## β-Si3N4(0001) with Cl and NH coverages of 6.0 and 6.0 nm⁻², etch step (*N)SiCl3 + HF(g) → *NH + SiCl3F(g) (HF breaking the last Si-N back bond; once the site has reacted with 2 HCl), computational cell spanning 1.50 nm² in the surface plane
RPBE//r²SCAN+rVV10 results
remark: not checked against measurements; includes the strain of a crowded layer
adsorption energy of the pre-reaction complex (negative if exothermic): 0.15 eV
reaction energy from separated reactants to separated products: -2.44 eV
ΔE_rxn from isolated reactants to adsorbed products (before desorption): -2.27 eV
energy required to desorb the volatile reaction product: -0.18 eV

## a-InZnO (In:Zn = 1:1), In atom (bonded to 5 O and 1 H; to 6 O without the defect; 1.96 Å from the defect) at an O vacancy holding one H (charge +1; as H on metal; the missing O was bonded to 3 In; nearest metals In at 1.9 Å, In at 2.3 Å, In at 2.6 Å, Zn at 3.3 Å and Zn at 3.3 Å)
DFT (r2SCAN) results
remark: such values missed their lab check, which had only other elements; a learned potential made the glass; includes a lasting rearrangement of the glass
¹¹⁵In nuclear quadrupole coupling constant (C_Q): 88 MHz
electric field gradient asymmetry parameter: 0.63

## hafnium dioxide (HfO2), O recoil, baddeleyite, monoclinic, a < b < c, β = 99°, PKA with 4 Hf nearest bonded neighbours, 192 atoms, 0 K, PKA [1 0.58 -0.25], angle to a bonded-neighbour direction 31°, impact parameter 1.0 Å relative to the O atom 2.8 Å ahead, E_R = 35.7 eV, single trajectory
DFT (r2SCAN) results
remark: not checked against measurements
stored energy of the relaxed damage: 5.34 eV

## dimerized (100) surface of Si0.5Ge0.5 with (2×1) periodicity and one chlorine atom adsorbed on each dimer atom, F atom (bonded to Si and Ge of the surface) of reacted XeF2 (split into Xe (with no bond to the surface), F (on Ge and Si) and F (on Si)), areal coverage of 0.82 per square nanometer
r²SCAN ΔSCF on r²SCAN+rVV10 geometries results
remark: its lab check passed, but had no case like this; one random arrangement of the alloy; other products may be lower
F 1s core ionization energy (relative to the vacuum level of the surface with no adsorbate, calibrated using one experimental peak): 691.91 eV

## α-quartz SiO2(10-10) with 7.6 vicinal silanols per nm², etch step (*O)3Si(OH) + HCl(g) → (*O)2SiCl(OH) + *OH (HCl breaking the Si-O back bond), computational cell spanning 1.31 nm² in the surface plane
r²SCAN+rVV10 results
Si-Cl distance at the transition state (a bond that the reaction forms): 2.37 Å
O-H distance at the transition state (a bond that the reaction forms): 0.99 Å
scissile Cl–H bond length in the transition structure: 2.35 angstrom
scissile Si–O bond length in the transition structure: 1.92 angstrom

## an O vacancy holding one H in amorphous In-Sn oxide (In:Sn = 1:1)
DFT (r2SCAN) results
remark: a learned potential made the glass; not checked against measurements
SD over sites of the lowest one-hop barrier from H on a metal to a hydroxyl, charge state +1: 0.19 eV

## dissociation of aqueous [Pt(C3H2O4)(H2O)2] into H⁺ and [Pt(C3H2O4)(OH)(H2O)]⁻, ligand, in any protonation state: malonate
PBE0-D3(BJ)/SMD//B3LYP-D4 with no outer waters and a literature proton hydration energy results
remark: the same calculation in ωB97M-V/SMD missed its lab check; the method's mean absolute error on like measurements is 4.1 log units; a structure keeps a stray imaginary mode
acid dissociation exponent at 25 °C: 5.5

## La- and H-doped o-ZrO2 (Pca2₁), La on 3.12% of cation sites and H on 1.56% of anion sites, zero external stress, single Zr31LaO63H SQS cell, concerted ferroelectric switching via tetragonal geometry
r²SCAN+rVV10 results
remark: not checked against measurements
polarization reversal barrier: 44.3 meV per formula unit
energy of the polarization-reversed state with respect to the starting state, for a fixed dopant arrangement: 12.2 meV per formula unit
P_s = ΔP/2 along the c axis: 50.9 μC/cm2

## hydroxylated α-Al2O3(0001), with 15.3 bridging OH per nm², reaction O-H* + SnMe4 → O-SnMe3* + CH4 (first ligand exchange), calculated in a cell of 1.37 square nanometers
r²SCAN+rVV10 results
computed gap between the highest occupied and lowest unoccupied levels of the unreacted thin slab (surface states included): 4.97 eV
computed E_gap (thin slab, incl. surface states, TS): 3.37 eV
computed E_LUMO − E_HOMO of the thin slab after the step (surface states counted, any volatile product removed): 4.77 eV

## Ga3AlP4 (P-43m), As on Ga's site, an ordered alloy
DFT (r2SCAN) results
nearest-neighbor As-P distance (charge state 0): 2.50 angstrom
off-centre displacement of the As atom at charge 0: 0.01 angstrom

## MgZnO2 (Pmc21) with H on 6.25% of the O sites (2.6×10²¹ cm⁻³), ordered alloy, periodic array of neutral dopants, site beside 2 Mg and 2 Zn, at the undoped r2SCAN lattice, site symmetry m, no spin-orbit coupling
HSE06 on r²SCAN geometries results
remark: not checked against measurements
computed forbidden energy gap of the dopant-free host: 3.845 eV

## Mo at the symmetric Σ11 (113)[1-10] tilt GB in face-centered cubic Rh, GB solute coverage = 1.19 atoms nm⁻²
DFT (r2SCAN) results
remark: this method missed its lab check; the solute's site lies off the boundary plane
most negative segregation energy among the sites, from the most stable site in bulk Rh (negative = attractive): -0.01 eV

## aqueous [Ru(CH2N5)(CH3N5)(OH)2(H2O)2], octahedral, doublet, ligand bound by 2 ring N, protonated at ring N; ligand, in any protonation state: 5-aminotetrazolate
ωB97M-V/SMD//B3LYP-D4 with no outer waters results
lowest Wiberg bond order from Ru to the ligand's ring N: 0.35
highest Wiberg bond order from Ru to the ligand's ring N: 0.42
WBI_min(Ru–OH): 0.63
greatest Wiberg bond index from Ru to a hydroxido ligand: 0.69
lowest Ru–OH2 Wiberg bond index: 0.25
max Wiberg BO for Ru–aqua bonds: 0.26

## 4H-silicon carbide, oxygen–hydrogen complex (O_i–H_i), overall spin moment 1 μB when the defect charge is 0, 0 μB when it is -1, metastable arrangement when it is -1
DD-r²SCAN results
remark: one charge is never the lowest (negative U); such values missed their lab check
E(q = 0, R_eq of q = -1) − E(q = 0, R_eq of q = 0): 0.73 eV
HR factor, q = 0, starting at the q = -1 geometry: 18
effective vibrational energy ħΩ of the charge 0 state along the 0/-1 configuration coordinate: 37 meV
E(q = -1, R_eq of q = 0) − E(q = -1, R_eq of q = -1): 0.47 eV
HR factor, q = -1, starting at the q = 0 geometry: 10
effective vibrational energy ħΩ of the charge -1 state along the 0/-1 configuration coordinate: 40 meV

## ordered Sc0.125Al0.875N (No. 8), manganese interstitial defect, atomically ordered alloy, growth limit most favourable to defect formation, manganese chemical potential of 0 eV measured from the element
r²SCAN with HSE06 band edges results
remark: a lower state may be missing; not converged with the cell's size; the host itself is unstable; the chemical potentials are unsure; not checked against measurements
formation energy (charge -2, Fermi level at VBM): 16.24 eV

## 3C-SiC (F-43m) containing 1.5×10²¹ cm⁻³ of substitutional Tl_C (3.12% of the C sublattice), periodic charge-neutral doping, pristine r2SCAN lattice constants, SOC not included
HSE06 on r²SCAN geometries results
remark: not checked against measurements
energy of the lowest majority-spin VBM-derived level relative to the undoped VBM: -0.297 eV
spectral weight, lowest split VBM level (majority spin): 81 %
energy shift on doping of the second-lowest component of the split valence band maximum in the majority-spin channel: 1.774 eV
VBM spectral weight in the second lowest of its split levels (majority spin): 14 %

## N adatom on Ru(0001) precovered with 9.8 CO per nm², 1.02 nm² of surface per periodic cell
optB88-vdW//rev-vdW-DF2 results
remark: the same calculation in rev-vdW-DF2 missed its lab check on clean surfaces
reaction energy of formation from gaseous NH3 and gaseous H2: 0.17 eV
ΔΔE_ads vs. clean surface (positive = weaker binding): 0.55 eV

## CCCHCHCHCO* dissociation into CHCHCHCC* and CO* on Ir(100)
r²SCAN+rVV10//rev-vdW-DF2 results
remark: not checked against measurements
reaction energy with each species adsorbed separately: -1.02 eV

## Si(110) surface with all other sites capped by H, band of the Si-H stretch of SiH bonded to Ge and two Si (one mode per cell) at the reacting site after the step SiHCl3(g) → SiHCl2* + Cl* (at two bonded surface atoms (bare Ge and bare Ge)), cell covering 1.3 square nanometres
DFT-PBEsol results
remark: the product may have lower forms
harmonic vibrational frequency: 2110 cm-1

## wurtzite aluminum nitride (No. 186), zinc–zinc complex (Zn_Al–Zn_Al), charge 0, spin 1, about Cs symmetry, nucleus: Al with 4 N at 1.87 to 1.90 Å, 4.38 Å from the atom with the most spin, mean of 2 alike
DD-PBE0 on HSE06 geometries results
remark: sensitive to the k-mesh
²⁷Al nuclear quadrupole coupling constant (NQCC): 4.84 MHz
local spin population from Voronoi analysis: -0.002 electrons

## product complex of the gas-phase abstraction Ru(C2H5)Cp(CO)2 + F → Ru(CH3CH)Cp(CO)2 + HF, calculated as a doublet
r²SCAN-D4//ωB97X-D3(BJ) results
remark: not checked against measurements
H_rel (298 K, separated reactants as zero): -216.4 kJ mol⁻¹

## initially bare NbN(100) with 5.2 N per nm² removed and 3 Cl put in place of each, removal of one surface atom as NbCl(g), simulation cell with a 0.78 nm² cross-section parallel to the surface
r²SCAN+rVV10 results
remark: not checked against measurements; a rebuilt layer, which a real surface needn't reach; an upper bound; the slab may be too thin
minimum removal energy over the sites sampled, any ligands coming from the surface: 5.08 eV

## cobalt (Co) (No. 194), carbon hopping between interstitial positions, FM, fastest axis, in the (001) plane, p_CH4 = p_H2 = 1 bar, dilute approx., compound phases excluded
PBEsol + harmonic transition-state theory on rescaled RPBE geometries and vibrations results
remark: the same calculation in RPBE missed its lab check on diffusivities; beyond the dilute limit, so only a formal value
log10 permeability in atoms/(m·s) at 800 °C: 14.7

## reaction Rh(cyclo[CCHCHCHCH])* → Rh* + cyclo[CCHCHCHCH]* on Si-terminated MnP-type RhSi(011) (axes b < a < c) precovered with 15.2 Si per nm², 1.58 nm² of surface per periodic cell
r²SCAN+rVV10//rev-vdW-DF2 results
remark: the same calculation in rev-vdW-DF2 missed its lab check on clean surfaces' barriers; the surface itself rearranges; an adsorbed state may be short-lived; the saddle has no imaginary mode on a rigid slab
energy barrier for the surface reaction from the adsorbed initial state: 1.58 eV

## monoclinic (P21/c) ZrO2 with Al on 6.25% of the cation sites and compensating vacancies on 1.56% of the O sites, with the dopants filling adjacent cation planes in turn, normal to the polar phase's c axis, stress-free, Zr30Al2O63 cell
DFT (LDA) results
remark: not checked against measurements
direction-averaged optical permittivity: 5.16

## GaN(10-10), with one OH on each top Ga and one H on each top N, after replacing 4.1 OH per nm² by F, reaction OH(surface) + 1/2 F2(g) → F(surface) + 1/2 O2(g) + 1/2 H2(g), 0.99 nm² cell
RPBE//r²SCAN+rVV10 results
remark: not checked against measurements
average reaction energy from zero to this coverage: -0.67 eV

## C3H4N2 binding to [Fe(C3H4N2)(H2O)5]²⁺ in water (giving [Fe(C3H4N2)2(H2O)4]²⁺ + H2O), ligand, in any protonation state: imidazole
LC-ωPBE-D3(BJ)/SMD//B3LYP-D4 with no outer waters results
remark: the same calculation in ωB97M-V/SMD missed its lab check; the method's mean absolute error on like measurements is 10.4 log units
log₁₀ K_bind (25 °C): 3.6

## reaction AlCl* → Al* + Cl* on Al/Rh-terminated RhAl(110) precovered with 4.9 AlCl per nm², 1.01 nm² of surface per periodic cell
rev-vdW-DF2 results
remark: this method missed its lab check on clean surfaces' barriers; the barrier may be too high, as the path starts above the reactants' lowest state; any barrier to entering the layer is left out
transition-state energy referenced to the vapor-phase reactant: -1.10 eV

## nitrogen incorporated in place of oxygen in an amorphous Ga-Zn-O network (Ga-to-Zn ratio of 1 to 1), O site, pre-defect bonds 1.86/1.87 Å to Ga and 1.93 Å to Zn, E_F = E_C, vs. ½N2 and ½O2
HISS results
remark: a learned potential made the glass; not checked against measurements, and a related check on crystals missed; one site in one model
defect formation energy, q = +1: 7.34 eV
defect formation energy, q = -1: 3.15 eV

## As on Ga's site with added H near the interface of Al2O3 on As-terminated In0.5Ga0.5As(001), 2.3 Å deep in In0.5Ga0.5As, interface 1, top As-terminated In0.5Ga0.5As(001)/Al2O3 interface
DFT (r2SCAN) results
remark: one site in one model; this method missed its lab check
As–H bond length in charge state +1: 1.511 angstrom
harmonic As-H bond-stretching frequency, q = +1: 2116 cm-1
anharmonic As-H stretch wavenumber, charge state +1: 2008 cm-1
harmonic As-D stretching-mode wavenumber in the +1 charge state: 1506 cm-1
anharmonic As-D stretching frequency, charge state +1: 1452 cm-1

## the gas-phase ligand exchange NbI5 + Al(C2H5)3 → Nb(C2H5)I4 + Al(C2H5)2I
r²SCAN-D4//ωB97X-D3(BJ) results
remark: not checked against measurements
enthalpy of reaction at 298 K: -51.5 kJ mol⁻¹

## a-GaZnO (Ga:Zn = 5:1), Ga atom (bonded to 3 O and 1 H; to 4 O without the defect; 1.65 Å from the defect) at an O vacancy holding one H (charge +1; as H on metal; the missing O was bonded to 3 Ga and 1 Zn; nearest metals Ga at 1.7 Å, Ga at 2.1 Å, Ga at 2.3 Å, Zn at 2.8 Å and Ga at 3.5 Å)
LAK on r²SCAN geometries results
remark: such values missed their lab check; a learned potential made the glass; the sign means little, as η is near 1
⁷¹Ga QCC (C_Q): 36.9 MHz